First-principles data

| Formula | Symmetry | Theory | Site magnetic moment (max.) [μB] | μ_0M_s [T] | Lowest energy among non-FM spin configurations, referenced to FM [meV per magnetic atom] |
|---|---|---|---|---|---|
| Zn2MnPd2O8 | C2/m | r2SCAN+U | 2.66 | 0.00 | -1 |